First-principles data

1. Pt4Mo (I4/mmm, #139): HSE DOS within ~0.4 eV of E_F 0.697 states/eV per atom
2. CrWMoNbN2 (P4mm, #99): GGA-PBEsol DOS within ~0.4 eV of E_F 0.490 states/eV per atom, spin polarization near the Fermi level 18.94 %, maximum site-projected spin moment 1.848 μ_B, mixing energy relative to NbMo2CrN2 and NbW2CrN2 in the P4mm structure -9.323 meV/atom
3. ZnAu3Sc2Mg2 (P-4m2, #115), Pb_Mg, 1 out of 8: DFT-LDA DOS within ~0.4 eV of E_F 0.483 states/eV per atom
4. ZrY3As4 (Cmmm, #65): GGA-PBEsol DOS within ~0.4 eV of E_F 0.263 states/eV per atom
5. Al3CuNiPdZr3 (P-6, #174), neutral Pd_Al, supercell size: 27 atoms: r²SCAN DOS within ~0.4 eV of E_F 0.659 states/eV per atom
6. HgCd2ZnLa4Si4 (C2, #5): TM DOS within ~0.4 eV of E_F 0.604 states/eV per atom
7. PdSn2 (Fm-3m), neutral Pd vacancy, 24-atom cell: r²SCAN+D3(BJ) (remark: doubtful) DOS within ~0.4 eV of E_F 0.345 states/eV per atom
8. Sc3AsS2 (C2/m), Ge substituting for As, 1 in 5: WC DOS within ~0.4 eV of E_F 0.434 states/eV per atom